gallium mononitride, silicon on the gallium site, direction-averaged, q = +1, n_def = 1e20 cm⁻³, carrier-phonon scattering not included by HSE06 (partly with r2SCAN force constants) + T-matrix and Boltzmann transport (remark: the same calculation in r2SCAN missed its lab check on dopants that give free carriers) → lattice thermal conductivity κL at 300 K in the mass-only approximation for defect scattering 181 W/m-K